[HISS] Si vacancy near the SiO2/4H-SiC(11-20) interface, interface 1, 5.3 Å deep in SiC (4H polytype), site with C coordination number 4 (remark: one site in one model; the defect moves or rebonds away from this site; the same calculation in HSE06 missed its lab check): position of the +2/+1 charge transition level relative to the valence-band maximum of 4H-SiC = 1.45 eV, position of the +1/-1 charge transition level relative to the valence-band maximum of 4H-SiC = 2.12 eV